Computed values

Compound; Symmetry; Case; Theory; Remark; Result
Al6 Ca1 Cu6; C2/m, #12; point defect V_Al^{0} (site 2 of 3), 26-atom cell; DFT-r2SCAN; -; "mean radial displacement of the defect's first coordination shell (positive outward) -0.010 Å; greatest distance moved by any host atom 0.197 Å"
N1 Np2 Sb1; R-3m, #166; -; DFT (LDA); doubtful: it includes the strain energy of another functional's geometry; E_f -0.36 eV/atom
Ca3 Cu4 Si2; C2/m, #12; point defect V_Ca^{0} (13-fold site), 27-atom cell; r2SCAN+rVV10; -; average DOS within approximately ±0.4 eV of the Fermi level 0.432 states/eV per atom
Au1 K3 Se2; R-3c, #167; point defect Se_Au^{0}, 24-atom cell, from the pure elements; MACE-MPA-0 (machine-learned potential); -; ΔEf 0.21 eV